Ta,N-codoped polar orthorhombic HfO2 (Pca2₁) with Ta on 3.12% of cation sites and N on 1.56% of anion sites, stress-free, one Hf31TaO63N SQS, monodomain, 1 = long axis, 3 = polarization direction with fluorite as the nonpolar reference / GGA-PBEsol (remark: not checked against measurements) / elastic stiffness coefficient c11 (Voigt notation) 393 GPa / elastic stiffness coefficient c22 (Voigt notation) 401 GPa / elastic stiffness coefficient c33 (Voigt notation) 394 GPa / elastic stiffness coefficient c23 (Voigt notation) 133 GPa / elastic stiffness coefficient c13 (Voigt notation) 119 GPa / elastic stiffness coefficient c12 (Voigt notation) 152 GPa
an isolated pair of neutral C and Fe atoms, lowest electronic state found, relative to the separate atoms / scalar-relativistic Hartree-Fock (remark: not checked against measurements) / energy relative to the separated atoms at R = 0.1 Å 11123.0 eV / energy relative to the separated atoms at R = 0.125 Å 7758.6 eV / energy relative to the separated atoms at R = 0.15 Å 5658.7 eV / energy relative to the separated atoms at R = 0.2 Å 3244.6 eV / energy relative to the separated atoms at R = 0.25 Å 1997.1 eV / energy relative to the separated atoms at R = 0.3 Å 1306.8 eV